r²SCAN ΔSCF on r²SCAN+rVV10 geometries run on adsorbate-free Ir (111) facet, C atom (in CH3; bonded to 3 H, and to Ir of the surface) of reacted ZnMe2 (split into CH3Zn (on Ir) and CH3 (on Ir)), surface concentration Γ = 0.98 nm⁻² (remark: not checked against measurements; other products may be lower) finished: core-level C 1s binding-energy shift (relative to C bonded to 3 H and Zn in gaseous ZnMe2, after adding the adsorbate-free surface's work function) = -1.42 eV, initial-state part of the C 1s shift (relative to C bonded to 3 H and Zn in gaseous ZnMe2, after adding the adsorbate-free surface's work function) = 1.51 eV, final-state (screening) part of the C 1s shift (relative to C bonded to 3 H and Zn in gaseous ZnMe2, after adding the adsorbate-free surface's work function) = -2.93 eV
r²SCAN with semicore states run on amorphous In-Ga oxide (In:Ga = 1:1), O atom (bonded to 3 In and 1 Ga at 1.86 to 2.35 Å), defect-free, quenched sample 4 (remark: such values missed their lab check; a learned potential made the glass) finished: quadrupole coupling C_Q of ¹⁷O = 4.01 MHz
r²SCAN+rVV10//rev-vdW-DF2 run on the reaction AlHI* → AlI* + H* on Mo(110) (remark: this method puts whole depositions too far uphill; an adsorbate has partly split) finished: reaction energy (each species adsorbed separately) = -0.29 eV
r2SCAN run on Cu at the Σ3 (112)[1-10] symmetric tilt grain boundary in fcc Al, substituting on the most compressed Al site, one solute atom per 0.78 nm² (remark: this method missed its lab check) finished: segregation energy from a substitutional site in bulk Al (negative if bound) = -0.24 eV
HSE06 run on sapphire (Al2O3), molybdenum substituting for aluminum (Mo_Al), lowest-energy configuration for each charge state (remark: the supercell may bias an open shell's anisotropy; not checked against measurements) finished: change in formation energy at a hydrostatic volume change of -1.5% (charge 0) = 223 meV, change in formation energy at a hydrostatic volume change of +1.5% (charge 0) = -215 meV, change in formation energy at -2% biaxial strain in the (001) plane (charge 0) = 485 meV, change in formation energy at +2% biaxial strain in the (001) plane (charge 0) = -477 meV, change in formation energy at -1% strain under uniaxial stress along [100] (charge 0) = 84 meV, change in formation energy at +1% strain under uniaxial stress along [100] (charge 0) = -85 meV
PBEsol run on Sn-doped anatase TiO2 (2 Sn replacing Ti per 8 f.u.), stress-free C2/m structure, one SQS configuration (remark: not checked against measurements) finished: lowest zone-center optical phonon (24-atom cell, no LO-TO splitting) = 54 cm-1, highest zone-center optical phonon (24-atom cell, no LO-TO splitting) = 796 cm-1
ωB97M-V//PBE0-D3(BJ) run on gas-phase reaction SnH3(NiPr2) → SnH2 + HNiPr2 (remark: not checked against measurements) finished: activation enthalpy at 298 K (one step) = 188.2 kJ/mol, Gibbs energy of activation at 298 K and 1 bar (one step) = 188 kJ/mol, Gibbs energy of activation at 500 K and 1 bar (one step) = 188 kJ/mol, Gibbs energy of activation at 700 K and 1 bar (one step) = 189 kJ/mol
LAK on r²SCAN geometries run on amorphous In-Ga-Zn oxide (In:Ga:Zn = 1:3:2), O atom (bonded to 2 Ga and 1 Zn; 2.63 Å from the defect) at an O vacancy holding one H (charge -1; as H on metal; the missing O was bonded to 1 In, 1 Ga and 2 Zn; nearest metals Ga at 1.5 Å, Zn at 1.9 Å, Zn at 2.6 Å, In at 2.7 Å and Ga at 3.6 Å) (remark: such values missed their lab check; a learned potential made the glass; it may ionize in a larger cell; metals trap two of the electrons, and in HSE06 such forms are almost never as stable as charge +1) finished: quadrupole coupling C_Q of ¹⁷O = 4.65 MHz
HSE06 on r²SCAN geometries run on amorphous InGaZnO4, O atom (bonded to 1 Ga and 2 Zn; 2.85 Å from the defect) at interstitial H (charge +1; as a hydroxyl; nearest metals Zn at 2.3 Å, Zn at 2.4 Å, Zn at 2.5 Å, In at 2.5 Å and In at 2.7 Å) (remark: such values missed their lab check; a learned potential made the glass) finished: quadrupole coupling C_Q of ¹⁷O = -4.70 MHz
r²SCAN+rVV10 run on low-cristobalite SiO2(101) with 4.9 single silanol groups per square nanometre, reaction O-Hf(NEtMe)3* + O3 → O-Hf(NEtMe)2(NMeCHMe-OOOH)* (oxidant's insertion; following O-H* + Hf(NEtMe)4 → O-Hf(NEtMe)3* + HNEtMe; the grafted Hf is bonded to one O and one OH of the surface), cell cross-section 1.63 nm² parallel to the surface finished: length of the new C-O bond in the product = 1.52 Å, length of the new H-O bond in the product = 0.98 Å
ωB97M-V/SMD//B3LYP-D4 run on aqueous cleavage of the Si-O bond of Si(CH2Cl)(OH)2-OSiH3 (a cluster model of a low-k film or a silane's monolayer) by water (helped by H3PO4), microsolvated by 3 extra waters, 1 mol/L etchant, associative route (remark: this method missed its lab check; the change with temperature is unreliable) finished: Gibbs energy barrier at 80 °C (largest rise from the reactants or any minimum reached first) = 104.1 kJ/mol, log10 of the Eyring rate per bond in s⁻¹ (80 °C, 1 mol/L of etchant) = -2.5, Gibbs energy barrier at 160 °C (largest rise from the reactants or any minimum reached first) = 123.5 kJ/mol, log10 of the Eyring rate per bond in s⁻¹ (160 °C, 1 mol/L of etchant) = -1.9
r²SCAN+rVV10 run on freestanding (111)-oriented film of cubic ZrO2 (P-43m, 5 cation layers thick), 2 O replaced by 2 F apiece on each surface per 45 Å² cell (remark: not checked against measurements; the film left that phase as it relaxed, and what it became depends on the search) finished: excess stress per face along the cell's 7.22 Å edge (positive if tensile) = 1.91 N/m, excess stress per face perpendicular to the cell's 7.22 Å edge (positive if tensile) = 2.09 N/m, magnitude of the shear excess stress per face along the cell's 7.22 Å edge = 0.16 N/m
LAK on r²SCAN geometries run on F-43m phase of GaAs with C-for-As substitution at 6.25% of the As positions (doping level 1.4×10²¹ cm⁻³), periodic charge-neutral doping, pristine r2SCAN lattice constants, SOC not included (remark: the same calculation in HSE06 missed its lab check) finished: theoretical change in the band gap (undoped host with as many holes in jellium) = 0.001 eV, rise of the absorption edge (undoped host with as many holes in jellium) = 0.626 eV, optical effective mass (undoped host with as many holes in jellium) = 0.456 m_e, unscreened plasma energy (undoped host with as many holes in jellium) = 2.04 eV
r²SCAN+rVV10 run on polar Pca2₁ HfO2 with cation-site fractions of 12.5% Gd and 12.5% Ta, σ = 0, Hf24Gd4Ta4O64 SQS (one configuration), lowest path found for P reversal of 32 f.u., no constraint on the path (remark: not checked against measurements) finished: switching barrier = 32.3 meV per formula unit
HSE06 ΔSCF on r²SCAN+rVV10 geometries run on hydroxylated hexagonal La2O3(0001), with 10.0 OH per nm², surface O atom (bonded to H and 2 La, and to Mo of the adsorbate; donating an H bond to O; 0.3 Å below the adsorbate-free surface's top heavy atom) beside the adsorbed product of the step O-H* + MoO2Cl2 → O-MoO2Cl* + HCl, coverage 0.83 per nm² (remark: its lab check passed, but had no case like this; one of several forms of this termination; the surface is metastable, as it has a lower form; the substrate's O line converged slowly; the product may have lower forms; a little less sure, as it converged slowly) finished: core-level O 1s binding-energy shift (relative to the substrate's own line) = 3.32 eV
RPBE ΔSCF on r²SCAN+rVV10 geometries run on NiAl(110) (clean surface), O atom (bonded to C, and to 2 Al of the surface) of intact adsorbed HCHO, surface concentration Γ = 1.08 nm⁻² (remark: not checked against measurements) finished: core-level O 1s binding-energy shift (relative to O bonded to C in gaseous HCHO, after adding the adsorbate-free surface's work function) = -3.63 eV